BrRhTe, ultrathin sheet / PBEsol / lattice constant a: 3.771 Å / lattice constant b: 5.206 Å / thickness d from the bottommost to the topmost atom: 4.915 Å
Ca2Ag7AuP4 (Pm) / PET-MAD-S 1.6 (machine-learned potential) / bulk modulus B0: 79 GPa
yttrium boride YB (Cmcm, #63) / PBEsol / density of states within about 0.4 eV of the Fermi energy: 0.668 states/eV per atom
Hf4TiSSe9 (Cm), sheet, 2 layers / LDA / ionization potential: 5.66 eV
barium indium tantalum oxide BaInTaO5, film with its surfaces parallel to the (110) planes, ≈11-Å-thick layer with the outermost Ba substituted by Ra, indices in the ordered crystal's lattice basis / PBEsol / mean nearest-neighbor separation: 2.040 Å / thickness d from the bottommost to the topmost atom: 9.138 Å / distance from a substituent to the closest unsubstituted atom of the slab: 2.592 Å
Au-Ag-In compound Au3Ag12In (P4/mmm, #123), neutral vacancy on the Ag sublattice (VAg) (site 1 of 5), 32 atoms per supercell / r²SCAN / average outward breathing displacement of the defect's nearest neighbours: -0.042 Å / largest atomic shift in the host crystal: 0.067 Å
Y-Rh-Sn compound YRh2Sn (P4/mmm, #123) / r²SCAN / density of states within about 0.4 eV of the Fermi energy: 0.575 states/eV per atom
S3Se4TeTi2Zr2 (Pm, #6) / MACE-MPA-0 (machine-learned potential) (remark: doubtful: it includes the strain energy of another functional's geometry) / enthalpy of mixing ΔH_mix from the P2/m end members ZrTiSe2S2 and ZrTiTe2Se2: 2.425 meV per atom
Mg2Pt3Al (Cmmm), (010) surface, 18.5 Å film / SevenNet-0 (machine-learned potential) / surface formation energy: 1.33 J/m^2
HfFe5B2 (Immm) / r²SCAN+rVV10 / density of states within about 0.4 eV of the Fermi energy: 0.383 states/eV per atom / spin polarization P close to the Fermi level: -2.56 % / highest spin moment of any atom: 2.444 μB
Ag-Cu-Sn compound Ag9Cu3Sn4 (Pm, #6), Pb-for-Sn substitution (PbSn) (site 4 of 4), 1/8 substitution / HSE06 (remark: doubtful: it includes the strain energy of another functional's geometry) / substitution energy E_sub: 0.32 eV
scandium bismuth selenide Sc3Bi2Se (C2/m, #12) / GAM / density of states within about 0.4 eV of the Fermi energy: 0.472 states/eV per atom
Ta-Nb compound Ta2Nb5 (R-3m, #166), (0001) facet, slab thickness = 19.9 Å / LDA / calculated E_gap: 0.00 eV
LaCoGe2 (Cmcm), (001) surface, 10.5 Å film / LDA / net magnetic moment μ: 0.00 μB per atom
AsRuSe (P21/c, #14), (010) facet, slab thickness = 9.1 Å / revTPSS / workfunction: 4.61 eV
titanium nickel nitride Ti6Ni2N (C2/m, #12), (100) facet, slab thickness = 5.0 Å / LDA / workfunction: 4.52 eV